Computed values

compound; symmetry; case; theory; remark; result
Pd3Ag2Cu2; C2/m, #12; -; EAM (force field); -; "VRH shear modulus G 37.39 GPa; Hill-averaged Young's modulus 103.6 GPa; Poisson's ratio νH in the Hill approximation 0.385; polycrystalline longitudinal sound velocity 4.317 km s⁻¹; transverse wave speed cT in a polycrystalline solid 1.868 km s⁻¹; Debye temperature from elastic constants 256.7 K"
Mg2Cd4Se5S; P1, #1; -; HSE; -; "volumetric mass density 4.663 g/cm³; mean NN distance 2.565 Å; lattice parameter a 7.379 Å; lattice parameter b 7.393 Å; length of lattice vector c 7.396 Å; Cd-site bond length averaged over the 4 nearest neighbours 2.637 Å"
NaBiHf2O6; C2/m, #12; using the NaBiTi2O6 cell parameters; HSE; -; theoretical direct gap Eg,dir 3.978 eV
TlCaSbBr6; P312, #149; -; GGA-PBEsol; -; Debye temperature from elastic constants 108.7 K
Lu2SbTe; Fd-3m; -; r²SCAN; -; electronic density of states near the Fermi level (within about 0.4 eV) 0.347 states/eV per atom
In4AlP3As2; I-4m2, #119; -; WC; doubtful: it includes the strain energy of another functional's geometry; heat of formation -0.24 eV atom⁻¹
CClN; I4mm, #107; at 1.5 gigapascals; PBEsol+D3(BJ); -; "harmonic mean of the directional hole effective masses 1.245 m0; elastic stiffness coefficient c11 17.65 GPa; elastic stiffness coefficient c12 22.87 GPa; elastic stiffness coefficient c13 6.47 GPa; elastic stiffness coefficient c33 109.4 GPa"
Hf6NiAs2; P-62m, #189; -; vdW-DF2; -; electronic density of states near the Fermi level (within about 0.2 eV) 0.647 states/eV per atom